Computed values

compound	space group	method	site moments (U) [μB]	site moments (Sn) [μB]
hexagonal SnCoU	P6̄2m, no. 189	DFT-r2SCAN	2.22	-0.04